First-principles data

We ran transition-state theory on optB88-vdW//r²SCAN+rVV10 (no better than guessing on published processes) on the initial uptake of RuO4 after the inhibitor pyrrole (100 Pa; a full layer wherever it stays) on clean TiN(100) vs. a-SiO2 with 4.1 OH/nm² (precursor at 10 Pa) (remark: r2SCAN+rVV10 missed its lab check on sticking probabilities; first steps on ideal surfaces, not a film's selectivity; one patch of a glass that a learned potential made; the limits are for a further step that takes 1 s or no time; the slab has a lower form; this approach missed its lab check on selectivity; uptake on SiO2 is rough; uptake on TiN(100) may be too high) and found that its lower limit of the base-10 logarithm of the rate of uptake on TiN(100) relative to that on SiO2 at 150 °C is 10.1, its lower limit of the base-10 logarithm of the rate of uptake on TiN(100) relative to that on SiO2 at 250 °C is 9.0, its lower limit of the base-10 logarithm of the rate of uptake on TiN(100) relative to that on SiO2 at 350 °C is 8.2, its upper estimate of the log10 relative uptake rate, TiN (100) versus SiO2, at 150 °C is 22.2, its upper estimate of the log10 relative uptake rate, TiN (100) versus SiO2, at 250 °C is 21.1 and its upper estimate of the log10 relative uptake rate, TiN (100) versus SiO2, at 350 °C is 20.3.